Simulation summary

## ZrGeO4 in Pmmm
SevenNet-0 (machine-learned potential) results
ΔEf: -2.38 eV atom⁻¹

## SrRhAs in P213
rMS-RPBEl results
ΔEf: -0.86 eV atom⁻¹

## Fe2CrMn5Mo4 in C2/m
hybrid DFT (HSE06) results
calculated bandgap energy: 0.00 eV

## GaNiSe2 in Pmn2_1
DFT (r2SCAN) results
volume per atom: 20.9 Å³ per atom